| compound | symmetry | system | method | remark | result |
|---|---|---|---|---|---|
| Cu2ZnIn2S5 | Cm | - | r²SCAN | - | maximum directional lattice thermal conductivity at 300 K from the Boltzmann transport equation with r2SCAN 8.69 W/m-K; lattice thermal conductivity enhancement on isotopic purification at 300 K (r2SCAN) 0.55 % |
| ordered AlSb0.125As0.875 | F-43m | - | r²SCAN | - | maximum directional lattice thermal conductivity at 300 K from the Boltzmann transport equation with r2SCAN 57.05 W/m-K |
| stannite Cu2ZnGeS4 | I-42m | - | r2SCAN+rVV10 | - | maximum directional lattice thermal conductivity at 300 K from the Boltzmann transport equation with r2SCAN 10.76 W/m-K |
| AgCuGa2Te2Se2 | C2 | - | r2SCAN+rVV10 | - | maximum directional lattice thermal conductivity at 300 K from the Boltzmann transport equation with r2SCAN 2.51 W/m-K |
| Cd4ZnS5 | I-4 | temperature: 300 | r²SCAN | - | maximum directional lattice thermal conductivity at 300 K from the Boltzmann transport equation with r2SCAN 9.29 W/m-K; mean κ_lat at 300 K with no phonon–isotope scattering (r2SCAN phonon BTE) 9.01 W/m-K; Γ_4ph/Γ_total of heat-carrying phonons at 300 K (r2SCAN, BTE) 22.7 %; phonon mean free path at which the normalized cumulative κ_L reaches 0.5 (BTE with r2SCAN, T = 300 K) 193.4 nm; lattice thermal conductivity κ_a at 300 K from r2SCAN BTE calculations 9.29 W/m-K; lattice contribution to the thermal conductivity along b at 300 K (Boltzmann transport, r2SCAN meta-GGA) 9.29 W/m-K |
| InAl2P3 | Cc | - | r2SCAN+rVV10 | - | maximum directional lattice thermal conductivity at 300 K from the Boltzmann transport equation with r2SCAN 26.00 W/m-K |
| ordered Mg0.5Hg0.25Cd0.25Te | I-42m | - | r2SCAN+rVV10 | - | maximum directional lattice thermal conductivity at 300 K from the Boltzmann transport equation with r2SCAN 1.81 W/m-K |
| ordered CdSiAs0.5P1.5 | C2 | - | r²SCAN | - | maximum directional lattice thermal conductivity at 300 K from the Boltzmann transport equation with r2SCAN 10.80 W/m-K |
| ordered MgTe0.75Se0.25 | P-4m2 | - | r²SCAN | - | maximum directional lattice thermal conductivity at 300 K from the Boltzmann transport equation with r2SCAN 12.47 W/m-K |
| ZnGaAsS | R3m | - | r²SCAN | - | maximum directional lattice thermal conductivity at 300 K from the Boltzmann transport equation with r2SCAN 20.40 W/m-K; lattice thermal conductivity enhancement on isotopic purification at 300 K (r2SCAN) 2.8 % |
| MgBe2Se3 | Cmc21 | temperature: 300 | r2SCAN+rVV10 | - | maximum directional lattice thermal conductivity at 300 K from the Boltzmann transport equation with r2SCAN 20.75 W/m-K; mean κ_lat at 300 K with no phonon–isotope scattering (r2SCAN phonon BTE) 21.89 W/m-K; Γ_4ph/Γ_total of heat-carrying phonons at 300 K (r2SCAN, BTE) 7.0 %; phonon mean free path at which the normalized cumulative κ_L reaches 0.5 (BTE with r2SCAN, T = 300 K) 168.6 nm; lattice thermal conductivity κ_a at 300 K from r2SCAN BTE calculations 17.53 W/m-K; lattice contribution to the thermal conductivity along b at 300 K (Boltzmann transport, r2SCAN meta-GGA) 20.41 W/m-K |
| Mg2ZnTe3 | Cc | - | r²SCAN | - | maximum directional lattice thermal conductivity at 300 K from the Boltzmann transport equation with r2SCAN 11.39 W/m-K; mean κ_lat at 300 K with no phonon–isotope scattering (r2SCAN phonon BTE) 11.01 W/m-K; Γ_4ph/Γ_total of heat-carrying phonons at 300 K (r2SCAN, BTE) 16.8 %; phonon mean free path at which the normalized cumulative κ_L reaches 0.5 (BTE with r2SCAN, T = 300 K) 261.1 nm; lattice thermal conductivity κ_a at 300 K from r2SCAN BTE calculations 11.09 W/m-K; lattice contribution to the thermal conductivity along b at 300 K (Boltzmann transport, r2SCAN meta-GGA) 10.15 W/m-K |
| ordered MgSe0.5S0.5 | P-4m2 | temperature: 300, grain: 1 | r²SCAN | - | maximum directional lattice thermal conductivity at 300 K from the Boltzmann transport equation with r2SCAN 22.04 W/m-K; mean κ_lat at 300 K with no phonon–isotope scattering (r2SCAN phonon BTE) 21.84 W/m-K; Γ_4ph/Γ_total of heat-carrying phonons at 300 K (r2SCAN, BTE) 10.4 %; phonon mean free path at which the normalized cumulative κ_L reaches 0.5 (BTE with r2SCAN, T = 300 K) 99.5 nm; lattice thermal conductivity κ_a at 300 K from r2SCAN BTE calculations 22.04 W/m-K; lattice contribution to the thermal conductivity along b at 300 K (Boltzmann transport, r2SCAN meta-GGA) 22.04 W/m-K |
| AgGaGeS4 | P1 | - | r²SCAN | - | maximum directional lattice thermal conductivity at 300 K from the Boltzmann transport equation with r2SCAN 0.45 W/m-K |
| BeP2 | C2/c | - | r²SCAN | - | maximum directional lattice thermal conductivity at 300 K from the Boltzmann transport equation with r2SCAN 90.98 W/m-K |
| MgSn2O5 | Cmcm | - | r2SCAN+rVV10 | - | maximum directional lattice thermal conductivity at 300 K from the Boltzmann transport equation with r2SCAN 11.56 W/m-K |
| chalcopyrite AgAlSe2 | I-42d | - | r²SCAN | - | maximum directional lattice thermal conductivity at 300 K from the Boltzmann transport equation with r2SCAN 0.92 W/m-K; lattice thermal conductivity enhancement on isotopic purification at 300 K (r2SCAN) 0.5 % |
| CuAu-ordered Ga2SbAs | P-4m2 | - | r2SCAN+rVV10 | - | maximum directional lattice thermal conductivity at 300 K from the Boltzmann transport equation with r2SCAN 28.29 W/m-K |
| SiTeS | Ima2 | temperature: 300 | r2SCAN+rVV10 | - | maximum directional lattice thermal conductivity at 300 K from the Boltzmann transport equation with r2SCAN 6.15 W/m-K; mean κ_lat at 300 K with no phonon–isotope scattering (r2SCAN phonon BTE) 2.41 W/m-K; Γ_4ph/Γ_total of heat-carrying phonons at 300 K (r2SCAN, BTE) 26.3 %; phonon mean free path at which the normalized cumulative κ_L reaches 0.5 (BTE with r2SCAN, T = 300 K) 18.6 nm; lattice thermal conductivity κ_a at 300 K from r2SCAN BTE calculations 6.15 W/m-K; lattice contribution to the thermal conductivity along b at 300 K (Boltzmann transport, r2SCAN meta-GGA) 0.43 W/m-K |
| ZnTe | F-43m | - | r2SCAN+rVV10 | - | maximum directional lattice thermal conductivity at 300 K from the Boltzmann transport equation with r2SCAN 20.58 W/m-K |
| Ba2MgAs2 | Ibam | - | r2SCAN+rVV10 | - | maximum directional lattice thermal conductivity at 300 K from the Boltzmann transport equation with r2SCAN 2.06 W/m-K |
| YAG (Y3Al5O12) | - | - | r²SCAN | - | maximum directional lattice thermal conductivity at 300 K from the Boltzmann transport equation with r2SCAN 9.56 W/m-K |
| Na3Si3N5 | P-1 | - | r²SCAN | - | maximum directional lattice thermal conductivity at 300 K from the Boltzmann transport equation with r2SCAN 9.03 W/m-K |
| BaCeN2 | P63/mmc | - | r²SCAN | - | maximum directional lattice thermal conductivity at 300 K from the Boltzmann transport equation with r2SCAN 3.14 W/m-K |
| CeV2O5 | Pbam | temperature: 300 | r²SCAN | without scattering by electrons or spins | maximum directional lattice thermal conductivity at 300 K from the Boltzmann transport equation with r2SCAN 6.98 W/m-K; mean κ_lat at 300 K with no phonon–isotope scattering (r2SCAN phonon BTE) 5.56 W/m-K; lattice thermal conductivity κ_a at 300 K from r2SCAN BTE calculations 4.78 W/m-K; lattice contribution to the thermal conductivity along b at 300 K (Boltzmann transport, r2SCAN meta-GGA) 6.98 W/m-K; κ_L along c at 300 K (r2SCAN-BTE) 4.90 W/m-K |
| Cd2SnSiAs4 | I-4 | - | r²SCAN | - | maximum directional lattice thermal conductivity at 300 K from the Boltzmann transport equation with r2SCAN 6.37 W/m-K |
| Zn3BeS4 | I-42m | temperature: 300 | r2SCAN+rVV10 | - | maximum directional lattice thermal conductivity at 300 K from the Boltzmann transport equation with r2SCAN 19.82 W/m-K; mean κ_lat at 300 K with no phonon–isotope scattering (r2SCAN phonon BTE) 20.74 W/m-K; Γ_4ph/Γ_total of heat-carrying phonons at 300 K (r2SCAN, BTE) 9.4 %; phonon mean free path at which the normalized cumulative κ_L reaches 0.5 (BTE with r2SCAN, T = 300 K) 264.3 nm; lattice thermal conductivity κ_a at 300 K from r2SCAN BTE calculations 19.30 W/m-K; lattice contribution to the thermal conductivity along b at 300 K (Boltzmann transport, r2SCAN meta-GGA) 19.30 W/m-K |
| ordered CdTe0.25S0.75 | R3m | - | r2SCAN+rVV10 | - | maximum directional lattice thermal conductivity at 300 K from the Boltzmann transport equation with r2SCAN 4.34 W/m-K |
| Zn3TeSe2 | Cc | - | r2SCAN+rVV10 | - | maximum directional lattice thermal conductivity at 300 K from the Boltzmann transport equation with r2SCAN 11.87 W/m-K |
| Zn3Al2S6 | R3 | - | r²SCAN | - | maximum directional lattice thermal conductivity at 300 K from the Boltzmann transport equation with r2SCAN 11.49 W/m-K |
| In6S7 | P21/m | temperature: 300 | r²SCAN | - | maximum directional lattice thermal conductivity at 300 K from the Boltzmann transport equation with r2SCAN 1.02 W/m-K; mean κ_lat at 300 K with no phonon–isotope scattering (r2SCAN phonon BTE) 0.67 W/m-K; Γ_4ph/Γ_total of heat-carrying phonons at 300 K (r2SCAN, BTE) 17.9 %; phonon mean free path at which the normalized cumulative κ_L reaches 0.5 (BTE with r2SCAN, T = 300 K) 2.8 nm; lattice thermal conductivity κ_a at 300 K from r2SCAN BTE calculations 0.56 W/m-K; lattice contribution to the thermal conductivity along b at 300 K (Boltzmann transport, r2SCAN meta-GGA) 1.02 W/m-K |
| ordered CuIn0.5Al0.5Se2 | I-4 | temperature: 300, grain: 20 | r2SCAN+rVV10 | - | maximum directional lattice thermal conductivity at 300 K from the Boltzmann transport equation with r2SCAN 5.44 W/m-K; mean κ_lat at 300 K with no phonon–isotope scattering (r2SCAN phonon BTE) 5.44 W/m-K; Γ_4ph/Γ_total of heat-carrying phonons at 300 K (r2SCAN, BTE) 17.0 %; phonon mean free path at which the normalized cumulative κ_L reaches 0.5 (BTE with r2SCAN, T = 300 K) 173.5 nm; lattice thermal conductivity κ_a at 300 K from r2SCAN BTE calculations 5.38 W/m-K; lattice contribution to the thermal conductivity along b at 300 K (Boltzmann transport, r2SCAN meta-GGA) 5.38 W/m-K |